DFT results

DFT-LDA gives intermetallic Ca2LaSc (P4mm, No. 99) a density of states within about 0.2 eV of the Fermi level of 1.193 states/eV per atom.
HSE06 hybrid DFT predicts that Ta3NbAsSb3 (Cm, No. 8) has a density of states within about 0.2 eV of the Fermi level of 0.185 states/eV per atom.
HSE06 hybrid DFT gives AlPt2Si2 (aluminum platinum silicide) (C2/m, No. 12) a density of states within about 0.2 eV of the Fermi level of 0.208 states/eV per atom, a shear modulus (Hill average) of 54.94 GPa, a Young's modulus (Hill average) of 148.3 GPa, a Poisson's ratio (Hill average) of 0.350, a longitudinal speed of sound in a polycrystal of 4.920 km/s and a transverse speed of sound in a polycrystal of 2.364 km/s.
LDA+SOC predicts that NbPdGe (niobium palladium germanide) (P63/mmc, No. 194) has a density of states within about 0.2 eV of the Fermi level of 0.636 states/eV per atom.